DFT-HSE06 predicts that Fe2SnPb (Imm2) has a formation enthalpy of 0.1 eV atom⁻¹.